Within DFT-HSE06, Ni6GeTe2 in I4mm is found to have an electronic DOS in a window of about ±0.2 eV centered on the Fermi energy of 0.414 states/eV per atom.
Within WC, the (010) surface of Mg2Au3Cu in Cmmm (6.7 Å film) is found to have an electronic DOS in a window of about ±0.2 eV centered on the Fermi energy of 0.364 states/eV per atom.
Within WC, the (11-20) surface of La2PdAgGe2 in P-6m2 (4.4 Å film) is found to have an electronic DOS in a window of about ±0.2 eV centered on the Fermi energy of 1.073 states/eV per atom.
Hf2Ta2NbC5 in I4/mmm was studied in r²SCAN+D3(BJ)-ATM, where its electronic DOS in a window of about ±0.2 eV centered on the Fermi energy equals 0.283 states/eV per atom.